DFT results

## CdSn3Sr5 (#193)
r2SCAN results
max. atomic moment: 0.06 μB
magnetization: 0.02 T
unsigned degree of spin polarisation at EF: 3 %
lowest energy among non-FM spin configurations, referenced to FM: 0.3 meV per magnetic atom